Simulation summary

Task: estimate the r2SCAN shifted to the HSE06 gap result for K3Cd2PuO6 (C2/m).
Answer: refractive index at long wavelengths 1.91, electronic permittivity 3.64, refractive index at 589 nm 1.95, birefringence at long wavelengths 0.081, birefringence at 589 nm 0.091 and Abbe number 30

Q: What does r2SCAN shifted to the HSE06 gap give for Hg2NaCs3F8 (No. 164)?
A: The refractive index at long wavelengths is 1.55, the electronic permittivity is 2.41, the refractive index at 589 nm is 1.57, the birefringence at long wavelengths is 0.054, the birefringence at 589 nm is 0.059 and the Abbe number is 45.

Task: estimate the r2SCAN shifted to the HSE06 gap result for GaCuTeS (No. 9).
Answer: refractive index at long wavelengths 2.93, electronic permittivity 8.58, refractive index at 589 nm 3.43, birefringence at long wavelengths 0.019, birefringence at 589 nm 0.153 and onset of direct absorption at 1 per μm 1.79 eV

Task: estimate the r2SCAN shifted to the HSE06 gap result for NaP3O8 (C2/m).
Answer: refractive index at long wavelengths 1.61, electronic permittivity 2.61, refractive index at 589 nm 1.63, birefringence at long wavelengths 0.037, birefringence at 589 nm 0.038 and Abbe number 83

Q: What does r2SCAN+rVV10 shifted to the HSE06 gap give for C7H10O4S2 (No. 9)?
A: The refractive index at long wavelengths is 1.70, the electronic permittivity is 2.88, the refractive index at 589 nm is 1.72, the birefringence at long wavelengths is 0.030, the birefringence at 589 nm is 0.032 and the Abbe number is 38.

Task: estimate the r2SCAN+U shifted to the HSE06 gap result for PtMnSbO6 (No. 15).
Answer: refractive index at long wavelengths 2.61, electronic permittivity 6.79, refractive index at 589 nm 3.06, birefringence at long wavelengths 0.255, birefringence at 589 nm 0.973 and onset of direct absorption at 1 per μm 1.59 eV

Task: estimate the r2SCAN+rVV10 shifted to the HSE06 gap result for CaSeO3 (No. 14).
Answer: refractive index at long wavelengths 1.74, electronic permittivity 3.03, refractive index at 589 nm 1.76, birefringence at long wavelengths 0.121, birefringence at 589 nm 0.128 and Abbe number 43

Task: estimate the r2SCAN+rVV10 shifted to the HSE06 gap result for MnK2Se2 (No. 72).
Answer: refractive index at long wavelengths 2.03, electronic permittivity 4.14, refractive index at 589 nm 2.14, birefringence at long wavelengths 0.102, birefringence at 589 nm 0.128 and Abbe number 13

Task: estimate the r2SCAN+U shifted to the HSE06 gap result for CrMnCoO4 (No. 91).
Answer: refractive index at long wavelengths 2.21, electronic permittivity 4.90, refractive index at 589 nm 2.42, birefringence at long wavelengths 0.182, birefringence at 589 nm 0.309 and onset of direct absorption at 1 per μm 2.14 eV

Task: estimate the r2SCAN shifted to the HSE06 gap result for Nb2BaO6 (No. 55).
Answer: refractive index at long wavelengths 2.15, electronic permittivity 4.63, refractive index at 589 nm 2.21, birefringence at long wavelengths 0.139, birefringence at 589 nm 0.170 and Abbe number 26

Task: estimate the r2SCAN+rVV10 shifted to the HSE06 gap result for C24H24Cu2N6O12 (No. 2).
Answer: refractive index at long wavelengths 1.77, electronic permittivity 3.12, refractive index at 589 nm 1.80, birefringence at long wavelengths 0.425, birefringence at 589 nm 0.468 and Abbe number 28

Q: What does r2SCAN+U shifted to the HSE06 gap give for PbCo3P4O14 (No. 14)?
A: The refractive index at long wavelengths is 1.77, the electronic permittivity is 3.12, the refractive index at 589 nm is 1.79, the birefringence at long wavelengths is 0.028, the birefringence at 589 nm is 0.030 and the Abbe number is 52.

Task: estimate the r2SCAN+U shifted to the HSE06 gap result for Co2(PO4)Cl (C2/c).
Answer: refractive index at long wavelengths 1.79, electronic permittivity 3.19, refractive index at 589 nm 1.81, birefringence at long wavelengths 0.047, birefringence at 589 nm 0.050 and Abbe number 43

Task: estimate the r2SCAN shifted to the HSE06 gap result for SnSrO3 (No. 14).
Answer: refractive index at long wavelengths 1.89, electronic permittivity 3.58, refractive index at 589 nm 1.93, birefringence at long wavelengths 0.041, birefringence at 589 nm 0.043 and Abbe number 37

Task: estimate the r2SCAN+rVV10 shifted to the HSE06 gap result for HgYKS3 (No. 63).
Answer: refractive index at long wavelengths 2.30, electronic permittivity 5.29, refractive index at 589 nm 2.43, birefringence at long wavelengths 0.196, birefringence at 589 nm 0.235 and Abbe number 12

Task: estimate the r2SCAN shifted to the HSE06 gap result for CdRaF4 (No. 36).
Answer: refractive index at long wavelengths 1.54, electronic permittivity 2.38, refractive index at 589 nm 1.55, birefringence at long wavelengths 0.009, birefringence at 589 nm 0.009 and Abbe number 77

Task: estimate the r2SCAN+rVV10 shifted to the HSE06 gap result for SnAg2Cs2Te4 (No. 42).
Answer: refractive index at long wavelengths 2.73, electronic permittivity 7.45, refractive index at 589 nm 3.80, birefringence at long wavelengths 0.391, birefringence at 589 nm 1.203 and onset of direct absorption at 1 per μm 1.71 eV

Q: What does r2SCAN+rVV10 shifted to the HSE06 gap give for Tl3Cs2Br5 (No. 12)?
A: The refractive index at long wavelengths is 1.92, the electronic permittivity is 3.70, the refractive index at 589 nm is 1.99, the birefringence at long wavelengths is 0.082, the birefringence at 589 nm is 0.098 and the Abbe number is 18.

Q: What does r2SCAN shifted to the HSE06 gap give for Ga3Cr4Y2N3 (No. 15)?
A: The refractive index at long wavelengths is 4.62, the electronic permittivity is 21.3, the refractive index at 589 nm is 4.21, the birefringence at long wavelengths is 0.223, the birefringence at 589 nm is 0.274 and the onset of direct absorption at 1 per μm is 1.21 eV.

Task: estimate the r2SCAN+rVV10 shifted to the HSE06 gap result for K2TaBr6 (P21/c).
Answer: refractive index at long wavelengths 2.05, electronic permittivity 4.22, refractive index at 589 nm 1.86, birefringence at long wavelengths 0.063, birefringence at 589 nm 0.052 and onset of direct absorption at 1 per μm 1.33 eV

Q: What does r2SCAN shifted to the HSE06 gap give for NaLi2MnH6 (R3)?
A: The refractive index at long wavelengths is 1.88, the electronic permittivity is 3.54, the refractive index at 589 nm is 1.97, the birefringence at long wavelengths is 0.082, the birefringence at 589 nm is 0.142 and the Abbe number is 7.5.

Q: What does r2SCAN+rVV10 shifted to the HSE06 gap give for YTlBr4 (No. 12)?
A: The refractive index at long wavelengths is 1.97, the electronic permittivity is 3.86, the refractive index at 589 nm is 2.03, the birefringence at long wavelengths is 0.115, the birefringence at 589 nm is 0.136 and the Abbe number is 21.

Q: What does r2SCAN+rVV10 shifted to the HSE06 gap give for SbAsF8 (No. 11)?
A: The refractive index at long wavelengths is 1.52, the electronic permittivity is 2.31, the refractive index at 589 nm is 1.54, the birefringence at long wavelengths is 0.066, the birefringence at 589 nm is 0.075 and the Abbe number is 47.

Q: What does r2SCAN+rVV10 shifted to the HSE06 gap give for RbZrCl5 (C2/c)?
A: The refractive index at long wavelengths is 1.83, the electronic permittivity is 3.36, the refractive index at 589 nm is 1.89, the birefringence at long wavelengths is 0.092, the birefringence at 589 nm is 0.111 and the Abbe number is 21.